Within PBEsol, Nb on Ru's site at the prismatic ⟨a⟩ edge dislocation in Ru [P6₃/mmc, no. 194] (dislocation with 1/3⟨11-20⟩ Burgers vector on the (11̄00) slip plane, line sense along [0001], supercell length 8.5 Å per defect along the line) is found to have a Nb nearest-neighbour distance at the dislocation core of 2.66 Å, a Loewdin partial charge of the niobium atom at the dislocation core of 0.22 e, a distance of the lowest-energy site from the dislocation core centre of 1.7 Å and a percentage excess in Voronoi volume at its preferred site in the pristine core of 21.2 %. breakdown of CHNC already adsorbed on molybdenum (111) into CH* and CN* was studied in harmonic transition-state theory on RPBE//rev-vdW-DF2, where its log10(k1/s⁻¹), forward step, T = 200 °C equals 4.8, its log10(k1/s⁻¹), forward step, T = 300 °C equals 6.3, its log10(k1/s⁻¹), forward step, T = 400 °C equals 7.3 and its lg(k_rev/s⁻¹) at 300 °C, site-normalised, unit coverages equals -1.1. Within HSE06 on r2SCAN geometries, a Zn atom (bonded to 4 O; 3.31 Å from the defect) at interstitial H (charge +1; as a hydroxyl; nearest metals Ga at 2.3 Å, Zn at 2.4 Å, Ga at 3.3 Å, Zn at 3.3 Å and Zn at 3.4 Å) in non-crystalline In–Ga–Zn oxide with [In]:[Ga]:[Zn] = 1:3:2 (remark: such values missed their lab check; a learned potential made the glass) is found to have a ⁶⁷Zn quadrupolar coupling constant C_Q of -40.4 MHz. Within harmonic transition-state theory on r2SCAN+rVV10//rev-vdW-DF2, the reaction SiHCl3* → SiCl3* + H* on Si-terminated tetragonal MoSi2(112) precovered with 12.1 O per nm² (1.24 nm² cell) (remark: the same calculation in rev-vdW-DF2 missed its lab check on clean surfaces' barriers; the layer has a lower arrangement that the search missed; the surface itself rearranges; may include a further rebuilding of the surface; only an estimate, as no saddle converged) is found to have a log10 of the reactive uptake coefficient at 300 °C, excluding site blocking by the layer of -7.8. the gas-phase dissociative ionization e⁻ + FeCl(CO)3 → Fe(CO)3 + Cl⁺ + 2 e⁻ was studied in PBE0-D3(BJ)//ωB97X-D3(BJ) (remark: not checked against measurements; a ground state's spin is unsure), where its Eth (thermochemical, 0 K) equals 16.44 eV. yttrium-doped wurtzite Al₀.₆₇Sc₀.₃₃N (4.17% of cation sites) (unstressed, one Al₃₀Sc₁₆Y₂N₄₈ SQS, uniform polarity inversion across the flat-layer hexagonal state) was studied in PBEsol (remark: the same calculation in r2SCAN+rVV10 missed its lab check; real films switch at far lower fields), where its intrinsic coercive field for forward switching, from the steepest slope of the energy path equals 8.7 MV/cm and its intrinsic coercive field for backward switching, from the steepest slope of the energy path equals 9.3 MV/cm. Within r2SCAN-D4//ωB97X-D3(BJ), the gas-phase dissociative electron attachment e⁻ + AsH2(NEt2) → AsH2⁻ + NEt2 (remark: not checked against measurements) is found to have an Eth (thermochemical, 0 K) of 0.79 eV. Zr–O bond cleavage in Zr(OH)₃-OZr(OH)₃ (ZrO₂ cluster model) by HO₂⁻ in aqueous solution with the anion's O–O bond left intact (3 additional explicit waters, etchant concentration 1 mol/L, via initial coordination of the entering group to the metal) was studied in LC-ωPBE-D3(BJ)/SMD//B3LYP-D4 (remark: this method missed its lab check; no saddle was found, so a constrained structure stands in for it; includes the metal's uptake of water; the metal may hold too few waters; forms with a further bridge, which can be much lower, were left out), where its free energy of the Zr–O bond-forming transition state TS1 relative to the isolated reactants at 25 °C equals -64.6 kJ/mol. An N atom (in C6H18N3Sn; bonded to 2 C and Sn) of the adsorbed product of the step O-H* + Sn(NMe2)4 → O-Sn(NMe2)3* + HNMe2 on α-cristobalite SiO2(101) with 4.9 single silanols per nm² (coverage 0.61 per nm²) was studied in PBEsol ΔSCF on r2SCAN+rVV10 geometries (remark: not checked against measurements; the product may have lower forms), where its N 1s CLS w.r.t. N coordinated to 2 C and 1 Sn in a free Sn(NMe2)4 molecule equals 0.78 eV. pseudomorphic Os on Ni(100) was studied in PBEsol (remark: the same calculation in r2SCAN+rVV10 missed its lab check on wetting), where its ΔE per atom for adding monolayer 1 from unstrained bulk metal (< 0 for wetting) equals 0.93 eV, its formation energy per atom of monolayer 2 relative to the unstrained bulk metal equals 1.23 eV, its formation energy per atom of monolayer 3 relative to the unstrained bulk metal equals 0.85 eV, its change in surface energy on adding the first monolayer, relative to the bulk metal equals 2.48 J m-2, its −E_ads per atom for the first monolayer, relative to free atoms (positive = bound) equals 8.53 eV and its subsurface burial energy of the first monolayer, per atom (negative if burial is favored) equals -0.19 eV. formation of the CF₃CCH₂⁺ fragment ion via e⁻ + CF₃CF=CH₂ → CF₃CCH₂⁺ + F + 2e⁻ in the gas phase (parent molecule: 2,3,3,3-tetrafluoropropene) was studied in PBE0-D3(BJ)//ωB97X-D3(BJ), where its Eth (thermochemical, 0 K) equals 14.47 eV. Antisite disorder in Al₃Nb [I4/mmm, no. 139] (D022 phase, LRO parameter η = 0.00, with 1 fully ordered and 0 fully disordered, no thermal vibrations, isotropic average) was studied in LDA + Kubo-Greenwood on PBEsol geometries (remark: not checked against measurements; a cell changed shape, which a film might not allow), where its electrical resistivity in the T → 0 limit equals 127 μΩ·cm. Within RPBE//r2SCAN+rVV10, the reaction GeH3* → GeH* + H2(g) (elimination from an adsorbed fragment; the group's H leaves with one of its own H atoms) at the two atoms of one dimer (Si-GeH3 and Si-H) on otherwise H-covered Si(001)-2×1 (2.36 nm² cell) (remark: not checked against measurements; the surface rearranged as it relaxed) is found to have a reaction energy to the separated products of 1.33 eV, a ΔE(ads. products), pre-desorption reaction energy of 1.25 eV and an energy needed to release the adsorbed product into the gas phase of 0.08 eV. Within r2SCAN + T-matrix and Boltzmann transport, an interstitial H atom in diamond-cubic Ge (q = -1, n_def = 1 × 10²⁰ cm⁻³, no scattering by free carriers) (remark: this method missed its lab check on dopants that give free carriers) is found to have an average inverse relaxation time for phonon-defect scattering at 0.5 THz (force-constant change ΔK only) of 0.019 ns⁻¹, an average inverse relaxation time for phonon-defect scattering at 1 THz (force-constant change ΔK only) of 0.38 ns⁻¹, an average inverse relaxation time for phonon-defect scattering at 1.5 THz (force-constant change ΔK only) of 4.4 ns⁻¹, an average inverse relaxation time for phonon-defect scattering at 2 THz (force-constant change ΔK only) of 42 ns⁻¹, an average inverse relaxation time for phonon-defect scattering at 3 THz (force-constant change ΔK only) of 25 ns⁻¹ and an average inverse relaxation time for phonon-defect scattering at 4 THz (force-constant change ΔK only) of 15 ns⁻¹. Within PBEsol, polar o-phase (Pca21) HfO₂ containing uncompensated O vacancies at a site concentration of 1.56% (Hf₃₂O₆₃ cell, energetically most favorable orientation of this phase when held to the polar phase's (111) plane at +2% equibiaxial strain) (remark: not checked against measurements) is found to have a calculated band gap (counting any defect levels) of 1.63 eV. Within RPBE//rev-vdW-DF2, breakdown of CHCH₂CCCH already adsorbed on rhodium (211) into CH₂CCCH* and CH* (remark: not checked against measurements) is found to have a reaction energy with each species adsorbed separately of -0.48 eV. Within one-shot HSE06 on r2SCAN+rVV10 orbitals and geometries, a substrate-free SnO₂ film (tetragonal rutile, P42/mnm) with (001) orientation and 16 layers of cations (adsorbate-free) (remark: not checked against measurements; a one-shot gap may be too wide; the k-mesh can miss a band edge) is found to have an electron affinity χ (two-surface average) of 5.17 eV and a calculated band gap (counting any surface states) of 2.33 eV. A Hf atom (in C9H21HfO3; bonded to 3 O, and to 2 O of the surface) of the adsorbed product of the step O-H* + Hf(OiPr)4 → O-Hf(OiPr)3* + iPrOH on hydroxylated m-HfO₂(1̄11) with terminal and bridging OH coverages of 2.3 and 2.3 nm⁻² (0.76 nm⁻² coverage) was studied in HSE06 ΔSCF on r2SCAN+rVV10 geometries (remark: its lab check passed, but had no case like this; its calibration, in a metal, may not carry over; the product may have lower forms; less sure for a transition metal in a compound), where its Hf 4f7/2 XPS binding energy referred to the vacuum level of the surface before adsorption and calibrated to a single measured peak equals 21.26 eV. the gas-phase dissociative ionization e⁻ + Si(NMe2)2(OH) → Si(NMe2)2⁺ + OH + 2 e⁻ was studied in ωB97M-V//ωB97X-D3(BJ) (remark: not checked against measurements), where its Eth (thermochemical, 0 K) equals 10.88 eV. Within detailed balance with unit sticking on optB88-vdW//rev-vdW-DF2, SiF3CH3 adsorbed on Ni-terminated δ-Ni2Si(100) (axes b < a < c) (remark: the same calculation in rev-vdW-DF2 missed its lab check on binding energies) is found to have a log10 of the thermal desorption rate constant k_des in s⁻¹ at 200 °C of 10.9, a log10 of the thermal desorption rate constant k_des in s⁻¹ at 300 °C of 11.6 and a log10 of the thermal desorption rate constant k_des in s⁻¹ at 400 °C of 12.1. Within ωB97X-D3(BJ), the pre-reaction complex of the gas-phase protolysis MoO₂Cl₂ + N₂H₄ → MoO₂(NH₂NH)Cl + HCl (calculated as a singlet) is found to have a S − S(separated reactants) at 298 K and 1 bar of -166.2 J/(mol K) and a net charge of the first reactant fragment from Hirshfeld population analysis of -0.28 e. the zirconium–indium neutral-atom pair in isolation (vs. Ecm, classical scattering on the repulsive part of V(r), lowest state found) was studied in scalar-relativistic LDA (remark: not checked against measurements), where its momentum-transfer cross section at 100 eV equals 5.17 Å², its momentum-transfer cross section at 300 eV equals 3.23 Å², its momentum-transfer cross section at 1000 eV equals 1.83 Å² and its momentum-transfer cross section at 3000 eV equals 0.979 Å². the N vacancy in TaN(001)/a-SiO₂/TaN(001) with Δn_O = +4.0 nm⁻² (at interface 1, in the electrode monolayer next to the oxide, with 5 Ta–defect bonds, 8.0×10¹³ cm⁻²) was studied in LAK (remark: one site in one model; not checked against measurements), where its E_form (EF = electrode Fermi level, μ referenced to molecular N₂) equals 2.24 eV. An In atom (bonded to 5 O; 3.82 Å from the defect) at an O vacancy (charge +2; the missing O was bonded to 1 In and 2 Zn; nearest metals Zn at 2.2 Å, In at 2.6 Å, Zn at 2.9 Å, Zn at 3.2 Å and In at 3.2 Å) in non-crystalline In–Ga–Zn oxide with [In]:[Ga]:[Zn] = 3:1:2 was studied in LAK on r2SCAN geometries (remark: such values missed their lab check, which had only other elements; a learned potential made the glass), where its indium-115 quadrupolar coupling C_Q equals -169 MHz.